[r²SCAN] Li3Pt3O8 (R-3m): energy above the convex hull = 0.0 meV/atom, cohesive energy = 4.35 eV atom⁻¹, Fermi-level density of states = 0.05 per eV per atom, unrenormalised electronic heat capacity coefficient = 1.8 mJ/(mol K²), ρ_calc = 8.01 g/cm^3, spin-orbit-corrected formation energy per atom = -1.197 eV atom⁻¹
[r2SCAN+rVV10] RuVSe4 (P1): energy above the convex hull = 46 meV/atom, cohesive energy = 4.40 eV atom⁻¹, Fermi-level density of states = 0.15 per eV per atom, unrenormalised electronic heat capacity coefficient = 2.16 mJ/(mol K²), ρ_calc = 6.43 g/cm^3
[r2SCAN+rVV10] K2SrPaTe4 (P2/m): energy above the convex hull = 9 meV/atom
[r2SCAN+rVV10] monoclinic BiCaF6 (C2/m): energy above the convex hull = 146 meV/atom, cohesive energy = 4.16 eV atom⁻¹, spin-orbit-corrected formation energy per atom = -2.830 eV atom⁻¹
[r2SCAN+U] Ca2CuIrO6 (C2/m): energy above the convex hull = 29 meV/atom
[r2SCAN+rVV10] rhombohedral TcLa7Cl12 (R-3): energy above the convex hull = 54 meV/atom, cohesive energy = 4.86 eV atom⁻¹, ρ_calc = 3.83 g/cm^3
[r2SCAN+rVV10] Li2YNpTe4 (P2/m): energy above the convex hull = 11 meV/atom
[r²SCAN] tetragonal Sn4GaIn10 (I4/m): energy above the convex hull = 61 meV/atom
[r2SCAN+rVV10] K2NpI2Cl4 (C2/m): energy above the convex hull = 38 meV/atom
[r²SCAN] hexagonal Ga3CoSm8 (P63mc): energy above the convex hull = 0.0 meV/atom
[r²SCAN] monoclinic Sm5CeN6 (C2/m): energy above the convex hull = 0.0 meV/atom
[r²SCAN] orthorhombic SnAlV4 (Cmmm): energy above the convex hull = 38 meV/atom
[r²SCAN] tetragonal In4ZnPd (P4/mmm): energy above the convex hull = 5 meV/atom
[r²SCAN] tetragonal In5Co (I4/mcm): energy above the convex hull = 65 meV/atom
[r²SCAN] tetragonal FeSm2BaS5 (I4/mcm) (remark: 4f levels left out): energy above the convex hull = 27 meV/atom, total magnetic moment μ_tot excluding 4f electrons = 4 μB per formula unit
[r²SCAN] rhombohedral AlCeH6 (R-3): energy above the convex hull = 0.0 meV/atom, cohesive energy = 3.10 eV atom⁻¹, ρ_calc = 3.91 g/cm^3
[r²SCAN] orthorhombic cerium monosilicide (Pnma): energy above the convex hull = 11 meV/atom
[r²SCAN] cubic ZnRhCoTi (F-43m): energy above the convex hull = 34 meV/atom
[r²SCAN] orthorhombic InMnZr2 (Pmma): energy above the convex hull = 104 meV/atom, Fermi-level density of states = 0.35 per eV per atom, unrenormalised electronic heat capacity coefficient = 3.32 mJ/(mol K²)
[r2SCAN+rVV10] hexagonal ReRb6P4 (P63mc): energy above the convex hull = 0.0 meV/atom, cohesive energy = 2.94 eV atom⁻¹, Fermi-level density of states = 0.15 per eV per atom, unrenormalised electronic heat capacity coefficient = 4.0 mJ/(mol K²), ρ_calc = 3.57 g/cm^3
[r2SCAN+rVV10] triclinic MoIrTe4 (P1): energy above the convex hull = 60 meV/atom, cohesive energy = 4.20 eV atom⁻¹, ρ_calc = 8.39 g/cm^3, spin-orbit-corrected formation energy per atom = -0.250 eV atom⁻¹
[r²SCAN] monoclinic SnGa2In6 (C2/m): energy above the convex hull = 92 meV/atom
[r²SCAN] monoclinic Mn8Nb3Sc (Cm): energy above the convex hull = 7 meV/atom
[r2SCAN+rVV10] monoclinic PdRhBa4 (C2/c): energy above the convex hull = 32 meV/atom, cohesive energy = 3.48 eV atom⁻¹, Fermi-level density of states = 0.49 per eV per atom, unrenormalised electronic heat capacity coefficient = 6.90 mJ/(mol K²), ρ_calc = 5.00 g/cm^3